{"formula": "willemite-II Si3N4", "sg": "I-43d", "case": "neutral H interstitial, 28-atom cell, N-rich", "xc": "PBEsol", "formation enthalpy [eV]": 2.85}
{"formula": "HfSnS4", "sg": "C2/m", "case": "neutral Hf self-interstitial (Hf_i), supercell of 36 atoms", "xc": "rVV10", "calculated occupied-unoccupied gap [eV]": 0.000}
{"formula": "ZrCr6Ge6", "sg": "P6/mmm", "case": "neutral C interstitial, 39-atom cell, from the pure elements", "xc": "PET-MAD-S 1.6 (machine-learned potential)", "formation enthalpy [eV]": 2.48}
{"formula": "Ba4Rh2Ag", "sg": "I-42d", "case": "Cu substituting for Ag, 1 in 4", "xc": "HSE06", "energy of substitution [eV]": 0.43}